Computed values

Within EAM (force field), Pt8 W1 [I4/mmm, tetragonal] is found to have a compression modulus of 247 GPa.